DFT results

Compound & Space group & System & Functional & Remark & Electron work function [eV] & experiment \\
\hline
Y2RhAl4Ge2 & I4/mmm & (001) surface, 9.8 Å film & LDA & - & 3.00 & - \\
Np2Ni2In & P4/mbm & (100) surface, 3.5 Å film & vdW-DF2 & not the ground state & 3.25 & - \\
(001)-oriented vanadium metal surface & Pm-3n, no. 223 & 4.1 Å slab & MS-PBEl & - & 4.21 & V (Im-3m): work function = 4.1 eV \\
(010)-oriented iron diantimonide surface & Pnnm, no. 58 & 16.1 Å slab & r2SCAN+rVV10 & doubtful & 4.93 & - \\
Ag2Te3 & Immm & (010) surface, 13.0 Å film & r²SCAN & doubtful & 3.91 & - \\
ScPd$_7$Ge$_2$ & - & thin film exposing the (100) face, film thickness ~8 Å, plane indexed on the ordered lattice, Ni replacing the outermost Pd atoms & BEEF-vdW & doubtful: the cells may differ in a second way, such as a distortion that only some of them made, so their differences needn't come from the stated change & 4.48 & - \\
(010)-oriented ZrTi$_5$C$_6$ surface & C2/m, no. 12 & 4.6 Å slab & r2SCAN+SOC & - & 4.10 & - \\
MgYAuAg & - & thin film exposing the (110) face, ≈7 Å thick, Ag → Hg substitution at the outermost Ag sites & WC & - & 3.60 & - \\